Simulation summary

At the hybrid DFT (HSE06) level, CdGa$_3$(CN$_2$)N$_3$ (P3m1) shows a magnetic moment of 0.0 μB/atom.
At the r2SCAN+rVV10 level, CdAl$_2$SiN$_4$ (Pnma) shows a magnetic moment of 0.0 μB/atom.